DFT results

compound	symmetry	functional	result
CuGa₂PSeS	C222₁	hybrid DFT (HSE06)	shear modulus (Hill average) 39.76 GPa; Young's modulus (Hill average) 101.7 GPa; energy of mixing from CuGa2PSe2 and CuGa2PS2 in the I-4m2 structure 0.035 meV/atom; Poisson's ratio (Hill average) 0.279; longitudinal speed of sound in a polycrystal 5.271 km/s; transverse speed of sound in a polycrystal 2.920 km/s
Zr₄IrPtNi₂Ge₈	Cm	MACE-MPA-0 (machine-learned potential)	shear modulus (Hill average) 37.10 GPa; Young's modulus (Hill average) 98.67 GPa; highest zone-centre vibration of the computed cell 212.2 cm⁻¹; energy of mixing from Zr2PtNiGe4 and Zr2IrNiGe4 in the Pm structure -0.611 meV/atom; Poisson's ratio (Hill average) 0.330; longitudinal speed of sound in a polycrystal 4.155 km/s
LiH₃Si₂O₆	Fdd2	DFT (PBEsol)	shear modulus (Hill average) 28.30 GPa; Young's modulus (Hill average) 67.20 GPa; highest zone-centre vibration of the computed cell 3440 cm⁻¹; Poisson's ratio (Hill average) 0.187; longitudinal speed of sound in a polycrystal 5.715 km/s; transverse speed of sound in a polycrystal 3.545 km/s
La₄Pt₄MgIn	P4/m	PET-OMAD-S (machine-learned potential)	shear modulus (Hill average) 16.43 GPa; Young's modulus (Hill average) 46.07 GPa; highest zone-centre vibration of the computed cell 178.8 cm⁻¹; energy of mixing from La2Pt2In and La2Pt2Mg in the P4/mbm structure -14.44 meV/atom; Poisson's ratio (Hill average) 0.402; longitudinal speed of sound in a polycrystal 3.144 km/s